First-principles data

| compound | space group | case | theory | bulk elastic modulus [GPa] |
|---|---|---|---|---|
| AlNb3O9 | C2/c | - | DFT (r2SCAN) | 21 |
| C4NbTi3 | Cmmm | - | DFT (r2SCAN) | 276 |
| NiO4Ta | I41md | - | r2SCAN+U | 190 |
| cubic H3MgNa | - | - | DFT (r2SCAN) | 40 |
| CuGd2O4 | I4/mmm | - | r2SCAN+U | 157 |
| Bi2CoZr6 | P-62m | - | DFT (r2SCAN) | 113 |
| L21 Co2GeTi | - | - | DFT (r2SCAN) | 199 |
| Ca5Al2 | R-3m | - | DFT (r2SCAN) | 29 |
| Rh5Y | P6/mmm | - | DFT (r2SCAN) | 198 |
| AlIO6Sr | P-31c | - | DFT (r2SCAN) | 108 |
| Ba2HBr2F | P4/nmm | - | DFT (r2SCAN) | 36 |
| Nb5N6 | P63/mcm | - | DFT (r2SCAN) | 288 |
| Ga3Mn2 | P4/m | - | DFT (r2SCAN) | 90 |
| tetragonal BFe3 | I-4 | - | DFT (r2SCAN) | 194 |
| Er2Cu(SeO4)2(TeO3)2 | P-1 | - | r2SCAN+U | 42 |
| B2LaRh2 | Fddd | - | DFT (r2SCAN) | 171 |
| Ba(C6H4O2N)(NO3) | P-1 | - | r2SCAN+rVV10 | 27 |
| Li3Ca2Ni3N3 | P-62m | - | DFT (r2SCAN) | 78 |
| ordered Zr0.25Ti0.75N | Cmmm | - | DFT (r2SCAN) | 282 |
| MnNiV2 | Fm-3m | - | DFT (r2SCAN) | 125 |
| Cu3Zn | P-6m2 | - | DFT (r2SCAN) | 146 |
| Y3RuIn | Pm-3m | - | DFT (r2SCAN) | 59 |
| Al3PtSc3Si2 | P-62m | - | DFT (r2SCAN) | 119 |
| In2Ir | Fm-3m | - | DFT (r2SCAN) | 121 |
| downeyite (O2Se) | - | - | DFT (r2SCAN) | 25 |
| AsBeCaF | P4/nmm | - | DFT (r2SCAN) | 74 |
| CuGePSe | R3m | - | DFT (r2SCAN) | 78 |
| CoHf2In | Fm-3m | - | DFT (r2SCAN) | 131 |
| HfZrO4 | I41md | no spin | DFT (r2SCAN) | 220 |
| GeInTe3 | P-31m | - | r2SCAN+rVV10 | 27 |
| F6GaK2Li | Fm-3m | - | DFT (r2SCAN) | 56 |
| Cu7Ge | Fm-3m | - | DFT (r2SCAN) | 154 |